Computed values

crystal & space group & system & theory & remark & result \\
\hline
NbAu$_2$ & I4/mmm & - & r2SCAN meta-GGA & - & lattice constant a 2.911 Å; lattice constant c 12.35 Å \\
Cd$_3$HgZn$_2$S$_6$ & P3m1 & In on the Cd site (site 1 of 3), 1 out of 12 & r2SCAN meta-GGA & - & lattice constant a 4.036 Å; lattice constant c 20.09 Å; mean distance from the doped site to its 4 nearest neighbours 2.524 Å; change in volume per atom 0.702 % \\
beta-PbO2 & P42/mnm & Al substituting for Pb, 1 in 8 & r2SCAN meta-GGA & - & lattice constant a 4.927 Å; lattice constant c 3.344 Å; mean distance from the doped site to its 6 nearest neighbours 1.957 Å; change in volume per atom -4.613 % \\
ZnInSn & F$\bar{4}$3m & - & r2SCAN meta-GGA & - & lattice constant a 6.614 Å \\
PbN3Br & Pnma, #62 & O dopant on a N site (ON) (site 3 of 3), 1 out of 24 & r2SCAN meta-GGA & - & lattice constant a 7.909 Å; lattice constant b 4.355 Å; lattice constant c 11.18 Å; mean distance from the doped site to its nearest neighbour 1.183 Å; change in volume per atom 0.946 % \\
NiF$_2$ & Cmmm & Cu on the Ni site, 1 out of 8 & r2SCAN meta-GGA & - & lattice constant a 6.564 Å; lattice constant b 6.517 Å; lattice constant c 3.087 Å; mean distance from the doped site to its 6 nearest neighbours 2.026 Å; change in volume per atom -0.031 % \\
Hf$_4$Nb$_2$TiC$_7$ & Imm2 & Ta on the Nb site (site 1 of 2), 1 out of 4 & r2SCAN meta-GGA & - & lattice constant a 3.219 Å; lattice constant b 4.552 Å; lattice constant c 22.53 Å; mean distance from the doped site to its 6 nearest neighbours 2.251 Å; change in volume per atom -0.103 % \\
majindeite (Mg$_2$Mo$_3$O$_8$) & - & In on the Mg site (6-fold site), 1 out of 4 & r2SCAN meta-GGA & doubtful: a label or description may not fit the structure that was computed & lattice constant a 5.760 Å; lattice constant c 10.53 Å; mean distance from the doped site to its 6 nearest neighbours 2.177 Å; change in volume per atom 2.138 % \\
CsLi$_2$Sb & Pmmn & Sn on the Sb site, 1 out of 8 & HSE06 hybrid DFT & - & lattice constant a 4.826 Å; lattice constant b 7.608 Å; lattice constant c 7.000 Å; mean distance from the doped site to its 6 nearest neighbours 2.857 Å; change in volume per atom 1.037 % \\
ilmenite-type MgTiO$_3$ & - & Au on the Ti site, 1 out of 14 & r2SCAN meta-GGA & - & lattice constant a 5.070 Å; lattice constant c 13.90 Å; mean distance from the doped site to its 6 nearest neighbours 2.094 Å; change in volume per atom 0.830 % \\
Nb4AlC3 & P63/mmc & Sn substituting for Al, 12.5% Sn & r2SCAN meta-GGA & - & lattice constant a 3.147 Å; lattice constant c 24.34 Å; mean distance from the doped site to its 12 nearest neighbours 3.045 Å; change in volume per atom 0.551 % \\
LiLa2FeO6 & R-3 & Ti substituting for Li, 1 in 4 & r2SCAN meta-GGA & not the ground state & lattice constant a 5.518 Å; lattice constant c 13.25 Å; mean distance from the doped site to its 6 nearest neighbours 1.937 Å; change in volume per atom 3.877 % \\